Computed values

formula & symmetry & method & remark & energy of mixing from WTe2 and WS2 in the Pmn21 structure [meV/atom] \\
\hline
W4Te3S5 & No. 6 & r²SCAN+rVV10 & doubtful: it includes the strain energy of another functional's geometry & -13.16 \\